compound  space group  case  method  remark  result
rhombohedral HfTaCN  R-3m, rhombohedral  (11-20) surface, 7.9 Å film  HISS  -  work function 3.39 eV
trigonal La3BiSe2  P-3m1, trigonal  selenium-site sulfur (SSe), 1 in 8  WC  -  DOS near E_F (about ±0.4 eV) 0.510 states/eV per atom
triclinic Hg3As2Cl2  P-1, triclinic  arsenic-site phosphorus (PAs), 1 in 10  r2SCAN+D3(BJ)  -  lattice constant a 4.373 Å; lattice parameter b 5.948 Å; c-axis lattice parameter 8.332 Å; mean dopant–neighbour distance over the 3 closest atoms 2.395 Å; atomic volume change ΔΩ/Ω_0 -0.670 %
orthorhombic VW5Mo6  Immm, orthorhombic  molybdenum-site rhenium (Re(Mo)) (next to 2 V and 6 W), 1 in 12  HSE  -  DOS near E_F (about ±0.4 eV) 0.352 states/eV per atom
Tl4InBr5  I4/m  -  PET-MAD-S 1.6 (machine-learned potential)  -  lowest zone-centre optic mode frequency (negative when imaginary) -34.13 cm^-1
tetragonal CrMn2Al  P4/mmm, tetragonal  aluminum-site gallium (GaAl), 25% Ga  WC  doubtful  DOS near E_F (about ±0.4 eV) 1.219 states/eV per atom; spin polarisation in the vicinity of the Fermi level -27.28 %; total magnetic moment per cell 12.72 Bohr magnetons; maximum site-projected spin moment 2.852 Bohr magnetons
orthorhombic Hg2ZnS3  Cmc2_1, orthorhombic  (100) surface, 18.1 Å film  GGA-PBEsol  -  valence band maximum below the vacuum level 5.70 eV
cubic HfCoNiGa  F-43m, cubic  (110) surface, 6.3 Å film  r2SCAN+rVV10  doubtful: it includes the strain energy of another functional's geometry  surface energy σ 2.32 J m⁻²